compound & space group & theory & result \\
\hline
Rh₅As₂ & P6₃cm, #185 & r2SCAN+rVV10 & density 11.19 g/cm³; energy above competing phases 173 meV/atom; cohesive energy 5.31 eV/atom; states at Fermi level 0.87 per eV per atom \\
Cr₈InCd₃AsSe₃S₁₂ & Pm, #6 & r2SCAN & density 4.59 g/cm³; energy above competing phases 29 meV/atom \\